formula; space group; method; result
BaNb2O11P2; R-3m, #166; r2SCAN; "average net Bader charge per Ba atom 1.72 e; average net Bader charge per Nb atom 2.98 e; average net Bader charge per P atom 3.89 e; average net Bader charge per O atom -1.41 e"
ZnSe; R3m; r2SCAN; "average net Bader charge per Zn atom 0.84 e; average net Bader charge per Se atom -0.84 e"